Simulation summary

DFT (PBEsol) gives the band of the Si-O stretch of OH bonded to Al and Si (one mode per cell) at the reacting site after the step O-SiMe3* + AlMe2(OiPr) → O-AlMe(OiPr)* + SiMe4 (earlier: SiMe3(NMe2) binds at O-H and loses NMe2 as HNMe2) on hydroxylated (101) face of α-cristobalite SiO₂ with 4.9 OH nm⁻² present as single silanols (1.6 nm² supercell) (remark: the product may have lower forms) a d_avg of the bonds involved in the stretching mode of 1.698 Å.

DFT (PBEsol) predicts that the band of the symmetric N-H stretch of NH2 bonded to Si (one mode per cell) at the reacting site before the step N-H* + N-HfCl3* → (N)2HfCl2* + HCl (earlier: HfCl4 binds at N-H and loses Cl as HCl) on β-Si₃N₄(0001) (NH₂: 6.0 nm⁻², NH: 6.0 nm⁻²) (1.5 nm² supercell) has a d_avg of the bonds involved in the stretching mode of 1.019 Å.